Simulation summary

DFT (LDA) run on KHI₂ (I4/mcm, No. 140) finished: hole mass (harmonic mean over directions) = 0.632 m_e, shear modulus (Hill average) = 6.73 GPa, Young's modulus (Hill average) = 17.76 GPa, elastic constant C11 = 33.32 GPa, elastic constant C12 = 17.24 GPa
vdW-DF3-opt1 run on Al₄CoSc₂Ge₂ (I4/mmm, No. 139), substitutional Cu impurity at the Ge site (CuGe), 1/8 substitution (remark: doubtful: it includes the strain energy of another functional's geometry) finished: substitution energy = 1.1 eV
DFT (r2SCAN) run on RbCsBr₂F₂ (I4mm, No. 107) finished: formation energy = -2.0 eV/atom
PET-OMat-S (machine-learned potential) run on Cu₃Ni₂Co₃ (R3m, No. 160) finished: bulk modulus = 175 GPa
DFT-PBEsol run on NbTaC₂ (P4/nmm, No. 129) finished: bulk modulus = 333 GPa
DFT (r2SCAN) run on TaAlPb₂O₆ (R3̄, No. 148), neutral O-site vacancy (VO), 40 atoms per supercell, pure elements as reference finished: formation energy = 5.8 eV
DFT (r2SCAN) run on V₅TaC₆ (C2/m, No. 12), neutral vanadium-site vacancy (v_V) (site 3 of 3), calculated in a cell of 36 atoms finished: mean outward shift of the defect site's first shell of neighbours = 0.026 Å, largest shift of a host atom = 0.128 Å
DFT (r2SCAN) run on Sn₃Au₈Ba₃ (C2/m, No. 12), substitutional Cu impurity at the Au site (CuAu) (8-fold site), dopant: Cu, 4.17% finished: density of states within about 0.4 eV of the Fermi level = 0.396 states/eV per atom